DFT results

Crystal	Space group	Functional	E$_C$ − E$_F$ at 300 K [eV]	log10 of the dissolved donor concentration in cm⁻³
ThSiO4	P21/c	py-sc-fermi, on r²SCAN's energies with HSE06's band edges	1.55	18.5